Computed values

[r²SCAN+rVV10] one Ar atom on free-standing graphene with a divacancy rebuilt as three pentagons and three heptagons, at the transition state for passing through (remark: bonds of the sheet break open; the path crosses beside the opening): harmonic wavenumber of the guest with the sheet held still (highest mode) = 648 cm-1, harmonic wavenumber of the guest with the sheet held still (2nd highest mode) = 461 cm-1, imaginary wavenumber along the path with the sheet held still = 190 cm-1
[r²SCAN+rVV10] single Br atom on free-standing monolayer 1H-WSe₂ with two Se vacancies, one per face, as close together as possible, activated complex for permeation (remark: bonds of the sheet break open; new bonds form within the sheet; an electronic state is unsure; within the noise): harmonic wavenumber of the guest with the sheet held still (3rd highest mode, negative if imaginary) = -62 cm-1